Simulation summary

When orthorhombic CdCuZnTe3 (space group Imm2) (uniaxial strain ∥ [010]: +0.5%) is calculated with GGA-PBE, the near-Fermi-level density of states (DOS, window half-width ≈ 0.2 eV) is 0.504 states/eV per atom.
When MoReS3Te (space group P3m1) is calculated with DFT-LDA, the near-Fermi-level density of states (DOS, window half-width ≈ 0.2 eV) is 0.357 states/eV per atom.
We ran GGA-PBE on tetragonal Ti4Rh5Ni (space group P4/mmm) (lattice fixed to that of Ti4Co5Ni) and found that its near-Fermi-level density of states (DOS, window half-width ≈ 0.2 eV) is 0.868 states/eV per atom.
When orthorhombic Ge2SiC (space group Pmm2) is calculated with vdW-DF-cx, the near-Fermi-level density of states (DOS, window half-width ≈ 0.2 eV) is 0.148 states/eV per atom.
When a sheet of CoMoS2Se2 (-1.5% uniaxial strain in its plane, at right angles to a shortest lattice vector) is calculated with GGA-PBEsol, the near-Fermi-level density of states (DOS, window half-width ≈ 0.2 eV) is 0.593 states/eV per atom, the spin polarization around the Fermi energy is 52.97 % and the largest on-site spin moment is 0.702 μB.
When FePtNi6 (space group P4/mmm) (+3.38% shear strain between [100] and [001]) is calculated with DFT-LDA, the near-Fermi-level density of states (DOS, window half-width ≈ 0.2 eV) is 1.343 states/eV per atom, the spin polarization around the Fermi energy is -52.96 % and the largest on-site spin moment is 2.699 μB.
We ran GGA-PBE on beta-Nb2N (space group P-31m) and found that its near-Fermi-level density of states (DOS, window half-width ≈ 0.2 eV) is 0.392 states/eV per atom.
We ran SCAN on hexagonal VNbC2 (space group P-6m2) and found that its near-Fermi-level density of states (DOS, window half-width ≈ 0.2 eV) is 0.511 states/eV per atom, its average Fermi velocity is 3.408 10⁵ m/s, its spin polarization around the Fermi energy is 13.07 % and its largest on-site spin moment is 0.834 μB.
We ran rSCAN on monoclinic RuNiGe2 (space group P21/m) ((001) biaxial strain, ε = +1.2%) and found that its near-Fermi-level density of states (DOS, window half-width ≈ 0.2 eV) is 0.356 states/eV per atom, its ΔE vs. the undeformed cell is 3.472 meV atom⁻¹ and its average of the two in-plane principal stresses (tension taken as positive) is 3.080 GPa.
We ran optB88-vdW on ZrPtNi2Si4 (space group Pm) and found that its near-Fermi-level density of states (DOS, window half-width ≈ 0.2 eV) is 0.395 states/eV per atom.
When orthorhombic Na3ScAs2 (space group Cmmm) (at p = 8 GPa) is calculated with GGA-PBE, the near-Fermi-level density of states (DOS, window half-width ≈ 0.2 eV) is 0.336 states/eV per atom.
We ran r2SCAN meta-GGA on cubic BaSrCrBiSe6 (space group F-43m) and found that its near-Fermi-level density of states (DOS, window half-width ≈ 0.2 eV) is 0.779 states/eV per atom, its spin polarization around the Fermi energy is 25.80 % and its largest on-site spin moment is 2.924 μB.
We ran GGA-PBEsol on hexagonal PdFe2 (space group P63/mmc) and found that its near-Fermi-level density of states (DOS, window half-width ≈ 0.2 eV) is 1.153 states/eV per atom, its spin polarization around the Fermi energy is -76.14 % and its largest on-site spin moment is 2.861 μB.
When Hg3ZnS2Se2 (space group I4/mmm) is calculated with DFT-LDA, the near-Fermi-level density of states (DOS, window half-width ≈ 0.2 eV) is 0.376 states/eV per atom.
We ran r2SCAN meta-GGA on rhombohedral Ge2Si3C3Sn2 (space group R3m) and found that its near-Fermi-level density of states (DOS, window half-width ≈ 0.2 eV) is 0.161 states/eV per atom.
We ran LAK on tetragonal SnTa2CGe2 (space group I-4m2) (remark: doubtful) and found that its near-Fermi-level density of states (DOS, window half-width ≈ 0.2 eV) is 0.539 states/eV per atom.